First-principles data

DFT (r2SCAN) run on zinc-blende AsGa [F4̄3m, No. 216], Al interstitial, charge +3 finished: distance between Al and its 4 nearest As neighbours = 2.48 Å, Al–As stretching force constant for the 4 nearest As neighbors = 4.6 eV/Å², distance between Al and its 6 nearest Ga neighbours = 2.98 Å, Al–Ga stretching force constant for the 6 nearest Ga neighbors = 1.7 eV/Å²
hybrid DFT (HSE06) run on cubic AsIn [F4̄3m, No. 216], Al substituting for In, neutral finished: distance between Al and its 4 nearest As neighbours = 2.50 Å, Al–As stretching force constant for the 4 nearest As neighbors = 4.8 eV/Å²